Task: estimate the r2SCAN+rVV10 result for Pnma YScO3 (100) on top of P42/mnm IrO2 (100) (remark: this method missed its lab check).
Answer: total (electronic + ionic) dielectric constant of the film's bulk phase along the interface normal 20.6 and bulk high-frequency dielectric constant of the film material along the film normal 4.44

Task: estimate the DFT-r2SCAN result for a-HfO2 covered by crystalline TiZrC2 (remark: a learned potential made the glass; this method failed its lab check).
Answer: effective work function 4.629 eV

Task: estimate the r2SCAN+rVV10 with HSE06 band edges result for Pm-3m CsCl (100)/Fm-3m NiO (100).
Answer: valence band step from the substrate to the film -2.71 eV and conduction band step from the substrate to the film -0.74 eV

Task: estimate the r2SCAN+rVV10 result for I-42d AgInSe2 (103) on top of I-42d AgGaSe2 (103).
Answer: ideal work of adhesion 1.22 J/m², shortest interfacial contact distance 2.40 angstrom and interfacial dipole -0.44 eV

Task: estimate the r2SCAN+rVV10 with HSE06 band edges result for Co (0001) in contact with ilmenite-structured ZnTiO3 (10−14).
Answer: n-type Schottky barrier 1.57 eV

Q: What does DFT-r2SCAN give for the InAs (001)/PdBi2 interface?
A: The specific interfacial energy is 0.61 J/m².

Task: estimate the r2SCAN+rVV10 result for Pt(111) on LaInO3(100) (orthorhombic perovskite structure) (remark: this method failed a lab check: a work of adhesion's change between two substrates).
Answer: separation work 1.69 J/m², work of adhesion (capped at twice the metal surface energy) 1.69 J/m² and contact angle 101 degrees

Q: What does DFT-r2SCAN give for an a-Ba2La2O5 gate dielectric on GaN (remark: a learned potential made the glass)?
A: The dielectric layer mass density is 5.266 g cm⁻³ and the insulator ε∞ is 3.671.